Simulation summary

Formula  Symmetry  Functional  Heat of formation [eV atom⁻¹]
Li$_2$H$_4$O$_2$BrI  Pmm2  DFT (PBEsol)  -1.30
Ba$_2$CaO$_3$  C2/c  r2SCAN meta-GGA  -2.78